Simulation summary

According to PBEsol, a (001)-oriented Pt$_2$Ag$_5$ surface (C2/m) (t$_{film}$ = 12.4 Å) has a surface energy of 1.32 J m⁻². According to ωB97X, double perovskite MgLa$_2$TiO$_6$ has a calculated largest E$_g$ near the Fermi energy of 10.01 eV and a calculated HOMO-LUMO energy gap ΔE$_{HL}$ of 10.01 eV. At the r2SCAN level, Y incorporated on the La sublattice (12-fold site) in La$_5$Cu$_2$Bi (I4/mcm) (1-in-20 replacement) (remark: doubtful: the cells may differ in a second way, such as a distortion that only some of them made, so their differences needn't come from the stated change) shows an electronic density of states near the Fermi level (within about 0.4 eV) of 1.037 states/eV per atom. According to LAK, a neutral Ge monovacancy (site 2 of 5) in Ge$_5$Si (P2$_1$) (24-atom host supercell, Si-rich regime) (remark: doubtful: it includes the strain energy of another functional's geometry) has a formation energy of 3.11 eV.